Simulation summary

OsPt4 (I4/m, #87) by SevenNet-l3i5 (machine-learned potential) -> K0 299 GPa